Simulation summary

r2SCAN predicts that Pb substituting for Sn (Pb_Sn) (8-fold site) in YMn6Ga2Sn4 (P6/mmm, #191) (1/12 substitution) (remark: doubtful: it includes the strain energy of another functional's geometry) has a ΔE_sub of 0.63 eV.